Ru2CuAl6 in C2/c | PBEsol+DMFT | largest persistent d-electron local moment in the paramagnet 0.067 μ_B | largest instantaneous d-shell magnetic moment 1.347 μ_B | mass enhancement m*/m 1.066
AsBePRb4 in Cm | DFT (PBEsol) | ΔE_f -0.35 eV/atom
Ca2InLaSi in I4mm, (001)-plane biaxial strain: -1% | DFT (r2SCAN) | calculated E_g 0.00 eV
Sn in Cmcm, +3% biaxial strain in (001), no Poisson relaxation | r²SCAN+D3(BJ) (remark: doubtful: the gap is so narrow that the bands may be crossed or inverted) | calculated minimum direct band gap 0.149 eV [measured: unstrained Sn (α, Fd-3m): band gap = 0.0 eV (0 K)]
C3Ge4Mo6Pb in R3m | DFT (PBEsol) | density of states within about 0.4 eV of the Fermi energy 0.734 states/eV per atom
SSe5Sn2Ta in P3m1, (0001)-plane biaxial strain: -2.25% | r²SCAN+D3(BJ) | length of lattice vector a 3.608 Å | length of lattice vector c 18.78 Å | density 6.632 g/cc | average nearest-neighbor distance 2.620 Å | smallest first-neighbour distance of tin 2.561 Å | maximum first-shell bond length around tin 2.655 Å
O7Si2Y2 in Fd-3m, -1% strain applied along the [110] axis | DFT (PBEsol) (remark: doubtful) | electron band mass 1.22 m₀
C22H16N2 in P2_1/c, at 0.5 GPa | DD-r²SCANH | calculated E_g 3.65 eV
Na5CuN2 in I4/mmm, +1% uniaxial strain along [001], other dimensions held | mBEEF | calculated E_g 0.00 eV
In5AlP4Sb2 in Pmm2 | DFT (r2SCAN) | length of lattice vector a 4.261 Å | lattice parameter b 12.87 Å | length of lattice vector c 6.048 Å | density 4.850 g/cc | average nearest-neighbor distance 2.560 Å
AgIn4 in R-3m | r²SCAN+D3(BJ) | ΔE_f 0.03 eV/atom
Bi3Cd4Cs in P4/mmm | DFT (PBEsol) (remark: doubtful: it relaxed to a cell whose proportions differ from the given one's by over 8%) | power reflection coefficient at 589 nm 54.36 % | real refractive index (589 nm) 3.646 | 589 nm extinction coefficient 3.220 | real refractive index (193 nm) 0.520 | 193 nm extinction coefficient 1.624
FeGa in Pm-3m | rev-vdW-DF2 | net magnetization 0.33 Bohr magnetons per atom
Rh3PtCu in R3m, at 2.5 GPa | PBEsol+DMFT | largest persistent d-electron local moment in the paramagnet 0.173 μ_B | largest instantaneous d-shell magnetic moment 1.303 μ_B | mass enhancement m*/m 1.186
AlNbW6 in P4/mmm, (001)-plane biaxial strain: +1.6% | DFT (PBEsol) | density of states within about 0.2 eV of the Fermi energy 0.776 states/eV per atom | E_strain 8.591 meV per atom | average in-plane stress (σ_xx + σ_yy)/2 (tensile > 0) 5.581 GPa
B2GeMgO6 in R-3, at 2 GPa | hybrid DFT (HSE06) | onset of the high-absorption region (α ≥ 10/μm) 8.043 eV | power reflection coefficient at 589 nm 6.717 % | real refractive index (589 nm) 1.700 | 589 nm extinction coefficient 0.000 | real refractive index (193 nm) 1.882 | 193 nm extinction coefficient 0.000
Co4Si3Zn in R3, (0001)-plane biaxial strain: -0.8% | SevenNet-l3i5 (machine-learned potential) | volume 11.1 A^3/atom
GaO3Sb in Pnma | MS-PBEl | onset of the high-absorption region (α ≥ 10/μm) 2.785 eV | power reflection coefficient at 589 nm 23.30 % | real refractive index (589 nm) 2.867 | 589 nm extinction coefficient 0.001 | real refractive index (193 nm) 2.168 | 193 nm extinction coefficient 1.801
CsRbLi2GeO4 in P-1 | hybrid DFT (HSE06) | calculated E_g 5.48 eV
Mg5Zr4 in I4/mmm, (110)-plane biaxial strain: -1% | DFT (r2SCAN) | density of states within about 0.2 eV of the Fermi energy 0.617 states/eV per atom | E_strain 1.424 meV per atom | average in-plane stress (σ_xx + σ_yy)/2 (tensile > 0) -0.955 GPa
Fe2PdPt in Pmmm | PET-OMat-S (machine-learned potential) | lowest optical-branch frequency at the BZ center (negative for an imaginary mode) 103.0 1/cm
Bi2Se3 in P31c | DFT (r2SCAN) | calculated minimum direct band gap 0.987 eV [measured: Bi2Se3 (tetradymite, R-3m): band gap = 0.27 eV (298 K)]
SrCaTeO5 in Cm | DFT (r2SCAN) | polycrystalline transverse sound velocity 2.180 km/s | elastic Debye temperature θ_D 292.6 K
CaCdAl4Ge2 in R-3m, on the lattice of CaCuAl4Ge2 | BEEF-vdW | calculated E_g 0.00 eV
MgGeN2 in R-3m, +1% uniaxial strain along [1-100] | WC | E_strain 1.192 meV per atom | uniaxial stress (+ tensile, − compressive) 3.863 GPa
AsCu3Te4 in I-42m, applied [110]–[001] shear of +4.5% | BEEF-vdW | density of states within about 0.2 eV of the Fermi energy 0.393 states/eV per atom
Mo4TeS7 in R3m | r²SCAN+rVV10 | length of lattice vector a 6.426 Å | length of lattice vector c 19.36 Å | density 5.295 g/cc | average nearest-neighbor distance 2.431 Å
C10H6S2 in P-1, at 1 GPa | evGW0@r²SCAN | calculated E_g 4.46 eV
CoMnNi4 in Pm, at the lattice parameters of CoPtNi4 | DFT (r2SCAN) | calculated E_g 0.00 eV
F6NaNiTl2 in I4/mmm | DFT (r2SCAN) | volume 14.5 A^3/atom
Cl7FeTe in P1, at 2 GPa | HSE06+D3(BJ) | net magnetization 0.56 Bohr magnetons per atom
BaGa2Sr in P-1, P-1 atomic arrangement with 67% mixed pairs | DFT (r2SCAN) | average nearest-neighbor distance 2.976 Å